Calculated properties

Within DFT-PBEsol, Mg4PbSiO8 [F-43m] is found to have a static dielectric constant of 11.